Simulation summary

DFT-r2SCAN predicts that NbMn2 (P63/mmc) has a bulk modulus of 112 GPa.

DFT-r2SCAN predicts that TiSi (Cmcm) has an exothermicity of the H2 uptake reaction of 0.11 eV per molecule and a first-step H2 uptake by mass of 1.33 %.

G₀W₀@r²SCAN predicts that K8SrCaW4ReO20(AsO4) (R3) has a min. Eg^dir (G0W0, r2SCAN start) of 6.00 eV and an Eg,dir − Eg (G0W0 on r2SCAN) of 0.07 eV.

an optimally tuned hybrid predicts that CaCO3 (P21/c) has a calculated VBM–CBM gap of 9.3 eV.

r²SCAN+rVV10 predicts that MgSc2TaS6 (Pm) has a ΔEf of -1.7 eV/atom.

r²SCAN+rVV10 predicts that MnPt2AsF3 (P-1) has a calculated density of 8.89 g/cm3, a signed distance to the hull of all other phases (positive above) of 82 meV/atom, an E_coh of 4.75 eV/atom and a total DOS at the Fermi energy of 0.18 per eV per atom.

r²SCAN+rVV10 gives Pd5Te4 (P321) an atomic volume of 23 Å3/atom.

DFT-r2SCAN gives TiNbMn4SnSb (P4/mmm) a calculated density of 7.63 g/cm3, a signed distance to the hull of all other phases (positive above) of 53 meV/atom, an E_coh of 3.90 eV/atom and a total DOS at the Fermi energy of 0.37 per eV per atom.

DFT-r2SCAN predicts that Ba2NdTi3H3O6 (P63/mmc) has a ΔEf of -2.4 eV/atom.

r²SCAN+U+rVV10 predicts that CoSn2O2F3 (Pc) has an atomic volume of 14 Å3/atom.

HSEsol gives Fr2AgGaF6 (Fm-3m) a calculated VBM–CBM gap of 4.7 eV.

DFT-r2SCAN predicts that RbTiTe2 (R-3m) has a ΔEf of -1.0 eV/atom.